{"formula": "TiN2O6F2", "sg": "P-3", "xc": "HSE06+D3", "calculated band-gap energy [eV]": 4.4}
{"formula": "tetragonal yttrium dicarbide", "sg": "I4/mmm", "case": "uniaxial strain ∥ [110]: +2%", "xc": "CHGNet 0.3.0 (machine-learned potential)", "remark": "without LO-TO splitting", "maximum zone-center phonon frequency (no LO-TO splitting) [cm-1]": 1643}
{"formula": "hexagonal S1 Ti2", "sg": "P6_3/mmc", "case": "keeping the Hf2S lattice", "xc": "HSE12", "remark": "without LO-TO splitting", "maximum zone-center phonon frequency (no LO-TO splitting) [cm-1]": 221}
{"formula": "monoclinic C3 Ge1 Si3 Sn5", "sg": "Cm", "case": "+2% biaxial strain parallel to (010), zero out-of-plane strain", "xc": "vdW-DF3-opt1", "calculated band-gap energy [eV]": 0.0}
{"formula": "orthorhombic Hf1 N3 Sc2", "sg": "Immm", "xc": "r²SCAN", "mean density of states in a window of roughly ±0.2 eV centred on EF [states/eV per atom]": 0.175}
{"formula": "CsNaSn2O3", "sg": "C2", "xc": "GGA-PBEsol", "remark": "without LO-TO splitting", "maximum zone-center phonon frequency (no LO-TO splitting) [cm-1]": 643}
{"formula": "monoclinic Cd4 S3 Se1 Te2 Zn2", "sg": "C2", "xc": "Stillinger-Weber (force field)", "bulk modulus [GPa]": 62}
{"formula": "tetragonal Ca1 Cl4 Cu2", "sg": "P-42m", "xc": "r2SCAN+D3(BJ)", "electron effective mass m* [m_0]": 0.39}